Computed values

Within DFT-r2SCAN, SnTaSc [P4/nmm] is found to have a ρλ along the worst axis of 31.3 ×10⁻¹⁶ Ω m² and a spin polarisation of the current of 19 %.